Calculated properties

Compound  Case  Functional  Remark  Result
amorphous Si3N4 with 4.3 NH2 and 4.3 NH per nm²  reaction NH2* + iPrOH → OiPr* + NH3 (iPrOH = isopropanol), 1.16 nm² cell  r²SCAN+rVV10  not checked against measurements; its edge-sharing tetrahedra may be unusually reactive; one patch of a glass that a learned potential made; the slab has a lower form  ΔE_rxn (separated reactants → adsorbed products) -1.24 eV; ΔE_rxn (separated reactants → separated products) -0.71 eV; ΔE_des (gaseous product) 0.53 eV
amorphous InGaZnO_x (In/Ga/Zn molar ratio 2/1/2)  O atom (bonded to 2 In and 2 Ga; 3.69 Å from the defect) at an O vacancy (charge 0; the missing O was bonded to 1 In, 1 Ga and 1 Zn; nearest metals Zn at 1.7 Å, In at 1.8 Å, Ga at 2.4 Å, Zn at 2.9 Å and In at 3.2 Å)  LAK on r²SCAN geometries  such values missed their lab check; a learned potential made the glass; the sign means little, as η is near 1  ¹⁷O quadrupole coupling constant (C_Q) -2.48 MHz
gaseous Ni(MeCp)(OH)  name: hydroxo(methylcyclopentadienyl)nickel  ωB97X-D3(BJ)  -  ZPE 3.401 eV
monoclinic HfO2  Re substituting for Hf (Re(Hf)), net magnetization 2 μB (q = -1), 3 μB (q = -2)  DD-r²SCAN  a lower electronic state was found; one charge is never the lowest (negative U); the spin is unsure; one vibration describes it poorly; from an extrapolated curve; such values missed their lab check  Huang-Rhys parameter for charge state -2, from the relaxed geometry of charge state -1 180